First-principles data

PET-OMAD-S (machine-learned potential) predicts that tetragonal AlB2N3 (space group No. 115) has a volume of 7.3 Å³/atom.

DFT-r2SCAN predicts that tetragonal SrBa2NAs (space group No. 123) has a density of 4.993 g/cm³, a mean distance to the nearest neighbour of 2.853 Å, a lattice constant a of 5.408 Å, a lattice constant c of 5.131 Å and a mean distance from the As site to its 12 nearest neighbours of 3.760 Å.

DFT-r2SCAN gives tetragonal Cd3Ni2Co (space group No. 123) a density of states within about 0.2 eV of the Fermi level of 0.584 states/eV per atom.

DFT-PBEsol gives trigonal InB2P2Sb (space group No. 156) a bulk modulus of 91 GPa.

DFT-PBEsol gives trigonal Sc2N (space group No. 164) a bulk modulus of 101 GPa.

DFT-r2SCAN gives monoclinic In2SbGaAlAs5 (space group No. 8) (+1.5% uniaxial deformation along [001]) (remark: without LO-TO splitting) a top optical phonon of 348 cm-1.

DFT-PBEsol gives orthorhombic SnCu2Te3 (space group No. 44) ((010) biaxial strain, ε = +1%) a volume of 28.3 Å³/atom.

DFT-r2SCAN predicts that SnHf2SiO8 (space group Cmmm) has a transverse speed of sound in a polycrystal of 3.971 km/s and an elastic Debye temperature of 590.2 K.

optPBE-vdW predicts that rhombohedral cesium hexafluoroaurate(V) (CsAuF6) (space group No. 166) has an energy of formation of -1.68 eV/atom.

SG4 gives Ba2HfS2Se2 (space group I4/mmm) (-1.2% biaxial strain in the (001) plane) a lowest optical phonon at the zone centre (negative if imaginary) of 43.17 cm⁻¹.

HISS gives cubic Ir7Fe (space group No. 225) (remark: not the ground state; doubtful) a density of states within about 0.2 eV of the Fermi level of 0.554 states/eV per atom.

PET-OMAD-S (machine-learned potential) gives hexagonal hafnium(III) nitride (HfN) (space group No. 194) (remark: without LO-TO splitting) a top optical phonon of 634 cm-1.